DFT results

bare Cu(111) vs. a-SiO2 (4.1 OH/nm²), initial uptake of tetraisopropoxohafnium after the inhibitor aniline (100 Pa; a full layer wherever it stays), precursor supplied at 10 Pa by transition-state theory on r²SCAN+rVV10 (no better than guessing on published processes) (remark: this method missed its lab check on sticking probabilities; first steps on ideal surfaces, not a film's selectivity; one patch of a glass that a learned potential made; the limits are for a further step that takes 1 s or no time; the slab has a lower form; this approach missed its lab check on selectivity; uptake on Cu(111) is rough) => lower limit of log10 of the uptake-rate ratio Cu(111)/SiO2 at 150 °C -30.9, lower limit of log10 of the uptake-rate ratio Cu(111)/SiO2 at 250 °C -26.5, upper bound on log10 of the uptake-rate ratio, Cu(111) to SiO2, at 150 °C -25.9, upper bound on log10 of the uptake-rate ratio, Cu(111) to SiO2, at 250 °C -22.5